{"compound": "NaMoP2O7", "space_group": "P21/c", "method": "r2SCAN+U", "largest spin moment within a sphere [μB]": 1.73, "mean spin splitting in the top 1 eV of filled states [eV]": 0.006, "mean spin splitting in the bottom 1 eV of empty states [eV]": 0.018, "best other order less best altermagnet [meV per magnetic atom]": 0.2}
{"compound": "V2Sb", "space_group": "I4/mmm, #139", "method": "r2SCAN", "states at the Fermi level per eV per atom of its element (V 3d)": 0.48, "states at the Fermi level per eV per atom of its element (Sb 5s)": 0.006, "states at the Fermi level per eV per atom of its element (Sb 5p)": 0.12}